r2SCAN predicts that GaCoPt2 in #123 has a ΔEf of -0.42 eV atom⁻¹.